DFT results

Q: What does r2SCAN+rVV10 give for the reaction RuCp2 → C10H9Ru* + H* (by C-H scission; RuCp2 = bis(cyclopentadienyl)ruthenium) at a full inhibitor layer of acetylacetone (enol) (bound by Hacac → C5H7O2* + ½ H2; 2.5 per nm²), less one molecule per cell, on bare Ru(0001) (1.57 nm² cell)?
A: The reacting C-H distance at the transition state is 1.58 Å, the reacting H-Ru distance at the transition state is 1.65 Å and the reacting C-Ru distance at the transition state is 2.10 Å.

Q: What does r2SCAN+rVV10 give for the reaction HfCp(NMe2)3 → C11H22HfN3* + H* (by C-H scission; HfCp(NMe2)3 = (cyclopentadienyl)tris(dimethylamido)hafnium) at a full inhibitor layer of methanethiol (bound by MeSH → CH3S* + ½ H2; 8.1 per nm²) on clean W(110) (1.48 nm² of surface per supercell)?
A: The reacting C-H distance at the transition state is 1.79 Å, the reacting H-W distance at the transition state is 1.94 Å and the reacting C-W distance at the transition state is 3.41 Å.

Task: estimate the r2SCAN+rVV10 result for the reaction Mo(NMe2)4 → C8H23MoN4* + H* (by C-H scission; Mo(NMe2)4 = tetrakis(dimethylamido)molybdenum) at a full inhibitor layer of aniline (bound by aniline → C6H6N* + ½ H2; 2.6 per nm²) on clean Mo(110) (1.54 nm² of surface per supercell) (remark: an unconfirmed saddle; the inhibitors move aside, over an unknown barrier).
Answer: reacting C-H distance at the transition state 1.76 Å, reacting H-Mo distance at the transition state 2.36 Å and reacting C-Mo distance at the transition state 3.09 Å

Task: estimate the r2SCAN+rVV10 result for the reaction HfCp(NMe2)3 → C11H22HfN3* + H* (by C-H scission; HfCp(NMe2)3 = (cyclopentadienyl)tris(dimethylamido)hafnium) at a full inhibitor layer of methanesulfonic acid (bound by MeSO3H → CH3SO3* + ½ H2; 5.4 per nm²) on clean Cu(111) (1.48 nm² of surface per supercell) (remark: a spectator ligand has slipped on or left its metal; an unconfirmed saddle; the inhibitors move aside, over an unknown barrier; the reference layer relaxed to a lower form).
Answer: reacting C-H distance at the transition state 1.50 Å, reacting H-Cu distance at the transition state 2.74 Å and reacting C-Cu distance at the transition state 3.28 Å